When ZnNiF6 (R-3) is calculated with r²SCAN+U, the mean on site force constant (Zn) is 164 N/m, the mean on site force constant (Ni) is 715 N/m and the mean on site force constant (F) is 159 N/m. We ran r²SCAN+U on Ca₂W₃O₈ (Cm, no. 8) and found that its mean on site force constant (Ca) is 143 N/m, its mean on site force constant (W) is 600 N/m and its mean on site force constant (O) is 230 N/m. When BaTaNbS6 (P3) is calculated with r²SCAN+rVV10, the mean on site force constant (Ba) is 47 N/m, the mean on site force constant (Ta) is 219 N/m, the mean on site force constant (Nb) is 233 N/m and the mean on site force constant (S) is 133 N/m. When Nb₃Se₄ (P6₃/m, no. 176) is calculated with r2SCAN meta-GGA, the mean on site force constant (Nb) is 208 N/m and the mean on site force constant (Se) is 160 N/m. We ran r2SCAN meta-GGA on NdAl3(BO3)4 (C2/c) and found that its mean on site force constant (Nd) is 235 N/m, its mean on site force constant (Al) is 310 N/m, its mean on site force constant (B) is 638 N/m and its mean on site force constant (O) is 375 N/m. We ran r²SCAN+rVV10 on Mg₃BiSb (P2₁/m, no. 11) and found that its mean on site force constant (Mg) is 63 N/m, its mean on site force constant (Bi) is 89 N/m and its mean on site force constant (Sb) is 89 N/m. We ran r²SCAN+U+rVV10 on RbVCl₃ (P6₃/mmc, no. 194) and found that its mean on site force constant (Rb) is 19 N/m, its mean on site force constant (V) is 165 N/m and its mean on site force constant (Cl) is 74 N/m. We ran r2SCAN meta-GGA on Cu3AsSeS3 (Cm) and found that its mean on site force constant (Cu) is 70 N/m, its mean on site force constant (As) is 187 N/m, its mean on site force constant (Se) is 125 N/m and its mean on site force constant (S) is 131 N/m.